r2SCAN run on Ba2Sb2Te5 in P21/c, (101) surface finished: surface energy σ = 0.2 J/m²
r2SCAN run on cubic AlBaNaO6Te in F-43m, #216, (110)-oriented surface finished: surface energy σ = 1.0 J/m²
r2SCAN run on tetragonal B9Nb4SiV12 in P4/mcc, #124, (103)-oriented surface finished: surface energy σ = 3.1 J/m²
r2SCAN+D4 run on rhombohedral bismuth antimonide in R-3m, #166, (0001)-oriented surface finished: surface energy σ = 0.2 J/m²
r2SCAN run on rhombohedral intermetallic HfTiFe3Ga in R3m, #160, (01-15)-oriented surface finished: surface energy σ = 2.3 J/m²
r2SCAN run on tetragonal Br2Cl9Cs4ISb2 in I-4m2, #119, (112)-oriented surface finished: surface energy σ = 0.1 J/m²
r2SCAN run on tetragonal intermetallic Ta5Re2Os8Al5 in I4/m, #87, (132)-oriented surface finished: surface energy σ = 3.1 J/m²
r2SCAN run on Nb12Mn3Ru in Pm-3m, (100) surface finished: surface energy σ = 2.4 J/m²